Simulation summary

compound  space group  functional  calculated band gap [eV]
Cu3GaO6  Ibca  r2SCAN+U  0.38
triclinic SnBiCl5  P-1  r2SCAN+rVV10  2.93